Simulation summary

compound  case  functional  remark  core-level Mn 2p3/2 binding-energy shift (relative to Mn bonded to 8 C in gaseous Mn(MeCp)(CO)3) [eV]
α-cristobalite SiO2(101) with 4.9 single silanols per nm²  Mn atom (in HMnS; bonded to S, and to 2 O of the surface) of the adsorbed product of the step O-Mn(EtCp)* + H2S → O-Mn(SH)* + EtCpH (earlier: Mn(EtCp)2 binds at O-H and loses EtCp as EtCpH), coverage 0.61 per nm²  PBEsol ΔSCF on r²SCAN+rVV10 geometries  not checked against measurements; the product may have lower forms; less sure, as electrons probably drifted into a level that the hole pulls down; about the mean of a spin-split line; less sure for a transition metal in a compound  0.46